First-principles data

At the r2SCAN+rVV10 level, Cd2MnI6 (P-31m, No. 162) (remark: doubtful) shows a harmonic mean of the directional hole effective masses of 0.786 m_e.
At the SOGGA11 level, Ta2W3C2N3 (P3m1) shows a DOS within ~0.2 eV of EF of 0.203 states/eV per atom.
At the SG4 level, SrCaPtZn (F-43m, No. 216) shows a theoretical E_gap of 0.00 eV.
At the DFT-PBEsol level, CsZnAs (C2/m, No. 12) shows a cell volume per atom of 31.7 Å^3/atom.
According to revTPSS, YBi3O4Se2 (Amm2, No. 38) has a harmonic mean of the directional hole effective masses of 0.498 m_e.
At the DFT-r2SCAN level, NaCuS (P4/nmm) shows an E_form of -0.78 eV/atom.
At the DFT-PBEsol level, Au2AgAl (C2/m) (on the lattice of Au2AgZn) (remark: without LO-TO splitting) shows a highest Γ-point phonon frequency of 252 1/cm.
At the DFT-HSE06 level, BaAuIn3 (I4mm, No. 107) (+1% biaxial strain parallel to (110)) shows a DOS within ~0.2 eV of EF of 0.354 states/eV per atom, an energy difference ΔE with respect to the unstrained lattice of 1.440 meV atom⁻¹ and an average in-plane stress (tensile positive) of 0.844 GPa.
According to DFT-r2SCAN, NaLiZrF6 (P312, No. 149) (remark: doubtful) has a harmonic mean of the directional hole effective masses of 6.992 m_e.
According to DFT-r2SCAN, Li2LaInTe4 (P2/m, No. 10) has a harmonic mean of the directional hole effective masses of 0.503 m_e.
According to DFT-r2SCAN, BaAg2GeS2Te2 (C2, No. 5) has a cell volume per atom of 28.5 Å^3/atom.
At the DFT-r2SCAN level, HfIrCu2 (P4/mmm, No. 123) shows a phonon-limited in-plane resistivity ρab at 300 K of 20.39 μΩ-cm, a phonon-limited electrical resistivity ρc at 300 K of 50.26 μΩ-cm, an electron-phonon coupling parameter of 0.450 and a conduction-electron mean free path at 300 K of 4.458 nm.
According to DFT-PBEsol, MgYAgCu (F-43m, No. 216) (remark: without LO-TO splitting) has a highest Γ-point phonon frequency of 222 1/cm.
According to DFT-HSE06, RhPt5 (Cmmm, No. 65) (+3% biaxial strain parallel to (010)) has a DOS within ~0.2 eV of EF of 1.292 states/eV per atom, an energy difference ΔE with respect to the unstrained lattice of 14.94 meV atom⁻¹ and an average in-plane stress (tensile positive) of 3.556 GPa.
At the DFT-r2SCAN level, Hg2Zn (P-3m1) (remark: doubtful: it relaxed to a cell whose proportions differ from the given one's by over 8%; without LO-TO splitting) shows a highest Γ-point phonon frequency of 141 1/cm.
At the DFT (LDA) level, CuGa3As2Te2 (P-4m2, No. 115) (remark: without LO-TO splitting) shows a highest Γ-point phonon frequency of 260 1/cm.